Computed values

Crystal, Symmetry, Theory, Result
Sc2PdAg, Fm-3m, MACE-MPA-0 (machine-learned potential), E_form -0.6 eV per atom
NiZnSi, Imma, r2SCAN meta-GGA, D(E) averaged from about 0.2 eV below to about 0.2 eV above E_F 0.456 states/eV per atom
InAlS3, R32, PET-OMAD-S (machine-learned potential), single-crystal elastic constant C44 30.99 GPa; Poisson's ratio (Hill) 0.322; polycrystalline longitudinal sound velocity 5.804 km/s; transverse sound velocity v_t of the polycrystalline aggregate 2.973 km/s; Debye temperature from elastic constants 368.5 K
Sc4PtIr3, I4/mmm, r2SCAN meta-GGA, D(E) averaged from about 0.2 eV below to about 0.2 eV above E_F 0.334 states/eV per atom
Sc3AgGa2, P4/mmm, r²SCAN+D3(BJ), E_form -0.6 eV per atom
CsCl-type barium telluride, -, r2SCAN meta-GGA, calculated E_gap 1.2 eV
MgSnAsSb, R3m, DFT (PBEsol), "lowest zone-center optical phonon frequency (negative if imaginary) 42.58 cm-1; directionally averaged lattice thermal conductivity κ_L at 300 K 8.202 W/m-K; κ_L perpendicular to c at 300 K 10.05 W/m-K; κ_L,c(300 K) 4.497 W/m-K; isotropic average of the lattice thermal conductivity tensor at 300 K in the absence of isotopic disorder 8.392 W/m-K"
NbIrCo2, P4/mmm, r²SCAN+rVV10, E_form -0.2 eV per atom